Calculated properties

DFT-PBEsol run on orthorhombic Zn2HfO4 [Imma] finished: hole mass (harmonic mean over directions) = 1.442 m_e, shear modulus (Hill average) = 58.35 GPa, Young's modulus (Hill average) = 156.1 GPa, Poisson's ratio (Hill average) = 0.338, longitudinal speed of sound in a polycrystal = 5.597 km/s
LDA (VWN)+SOC run on Ta2NbRh [P4/mmm] finished: density of states within about 0.2 eV of the Fermi level = 0.789 states/eV per atom, mean Fermi velocity = 3.768 10⁵ m/s
DFT-PBEsol run on tetragonal MgSc2GeN4 [I-42m] finished: elastic constant C13 = 129.9 GPa, elastic constant C33 = 174.1 GPa, elastic constant C44 = 71.09 GPa, Poisson's ratio (Hill average) = 0.348, longitudinal speed of sound in a polycrystal = 7.415 km/s, transverse speed of sound in a polycrystal = 3.579 km/s
SOGGA11 run on monoclinic Na3Ag2AuC6 [C2/m] finished: theoretical band gap = 2.51 eV
PET-OMAD-S (machine-learned potential) run on tetragonal ordered GaP0.25As0.5Sb0.25 [I-4] finished: shear modulus (Hill average) = 38.48 GPa, Young's modulus (Hill average) = 95.77 GPa, elastic constant C11 = 97.90 GPa, elastic constant C12 = 45.34 GPa, elastic constant C13 = 44.58 GPa, elastic constant C33 = 97.17 GPa
DFT-r2SCAN run on monoclinic CuAgCdSnS2Te2 [C2] finished: lowest optical phonon at the zone centre (negative if imaginary) = 32.72 cm⁻¹
DFT (LDA) run on rhombohedral NaAuF6 [R-3m], at p = 1.5 GPa finished: lowest optical phonon at the zone centre (negative if imaginary) = -92.05 cm⁻¹
DFT-PBEsol run on In4Ga2AlAsSb6 [Cm] finished: theoretical band gap = 0.00 eV